Simulation summary

Task: estimate the HSE06 on r2SCAN geometries result for a Ga atom (bonded to 5 O; 2.28 Å from the defect) at interstitial H (charge -1; as a hydroxyl; nearest metals Ga at 2.3 Å, Ga at 2.3 Å, Zn at 2.4 Å, Zn at 2.5 Å and In at 3.2 Å) in amorphous InGaZnO4 (cooled at 270 K/ps) (remark: such values missed their lab check; a learned potential made the glass; metals trap two of the electrons, and in HSE06 such forms are almost never as stable as charge +1; includes a lasting rearrangement of the glass).
Answer: ⁷¹Ga quadrupole coupling constant (C_Q) -14.0 MHz

Q: What does HSE06 on r2SCAN geometries give for a Ga atom (bonded to 5 O; to 6 O without the defect; 2.15 Å from the defect) at an O vacancy (charge +2; the missing O was bonded to 4 Ga; nearest metals Ga at 2.1 Å, Ga at 2.2 Å, Ga at 2.3 Å, Ga at 2.4 Å and Ga at 3.3 Å) in Ga2O3 with an amorphous structure (remark: such values missed their lab check; a learned potential made the glass)?
A: The ⁷¹Ga quadrupole coupling constant (C_Q) is -17.8 MHz.

Q: What does LAK on r2SCAN geometries give for a Ga atom (bonded to 4 O; 3.61 Å from the defect) at interstitial H (charge +1; as a hydroxyl; nearest metals Ga at 2.4 Å, In at 2.7 Å, In at 2.8 Å, Ga at 2.9 Å and Zn at 3.0 Å) in non-crystalline In–Ga–Zn oxide with [In]:[Ga]:[Zn] = 2:1:1 (remark: such values missed their lab check; a learned potential made the glass)?
A: The ⁷¹Ga quadrupole coupling constant (C_Q) is -18.9 MHz.

Task: estimate the r²SCAN result for a Ga atom (bonded to 5 O; 3.81 Å from the defect) at interstitial H (charge -1; as a hydroxyl; nearest metals Ga at 2.6 Å, Ga at 2.6 Å, Ga at 2.7 Å, Ga at 2.8 Å and Ga at 2.8 Å) in indium gallium oxide (amorphous, 1 In per 5 Ga) (remark: such values missed their lab check; a learned potential made the glass; metals trap two of the electrons, and in HSE06 such forms are almost never as stable as charge +1; includes a lasting rearrangement of the glass).
Answer: ⁷¹Ga quadrupole coupling constant (C_Q) 12.3 MHz and quadrupolar asymmetry parameter η_Q 0.84

Task: estimate the LAK on r2SCAN geometries result for a Ga atom (bonded to 4 O; 3.43 Å from the defect) at an O vacancy (charge +2; the missing O was bonded to 1 In, 1 Ga and 1 Zn; nearest metals Zn at 2.4 Å, In at 2.9 Å, Ga at 3.2 Å, Ga at 3.3 Å and Ga at 3.4 Å) in non-crystalline In–Ga–Zn oxide with [In]:[Ga]:[Zn] = 1:3:2 (remark: such values missed their lab check; a learned potential made the glass).
Answer: ⁷¹Ga quadrupole coupling constant (C_Q) -13.4 MHz

Task: estimate the r²SCAN result for a Ga atom (bonded to 4 O; 3.67 Å from the defect) at interstitial H (charge -1; as a hydroxyl; nearest metals Zn at 2.5 Å, Zn at 2.5 Å, Zn at 2.6 Å, Ga at 2.7 Å and In at 2.8 Å) in non-crystalline In–Ga–Zn oxide with [In]:[Ga]:[Zn] = 1:1:2 (remark: such values missed their lab check; a learned potential made the glass; metals trap two of the electrons, and in HSE06 such forms are almost never as stable as charge +1; includes a lasting rearrangement of the glass).
Answer: ⁷¹Ga quadrupole coupling constant (C_Q) -16.1 MHz and quadrupolar asymmetry parameter η_Q 0.16

Task: estimate the HSE06 on r2SCAN geometries result for a Ga atom (bonded to 5 O; 3.97 Å from the defect) at interstitial H (charge -1; as a hydroxyl; nearest metals Ga at 2.4 Å, In at 2.6 Å, In at 2.6 Å, Ga at 2.8 Å and In at 2.9 Å) in indium gallium oxide (amorphous, 2 In per 1 Ga) (remark: such values missed their lab check; a learned potential made the glass; metals trap two of the electrons, and in HSE06 such forms are almost never as stable as charge +1).
Answer: ⁷¹Ga quadrupole coupling constant (C_Q) -5.1 MHz

Task: estimate the HSE06 on r2SCAN geometries result for a Ga atom (bonded to 4 O; to 5 O without the defect; 3.52 Å from the defect) at an O vacancy holding one H (charge -1; as H on metal; the missing O was bonded to 2 In and 1 Ga; nearest metals Ga at 1.7 Å, In at 2.3 Å, In at 2.4 Å, Ga at 3.1 Å and In at 3.2 Å) in indium gallium oxide (amorphous, 1 In per 1 Ga) (remark: such values missed their lab check; a learned potential made the glass; metals trap two of the electrons, and in HSE06 such forms are almost never as stable as charge +1).
Answer: ⁷¹Ga quadrupole coupling constant (C_Q) -19.7 MHz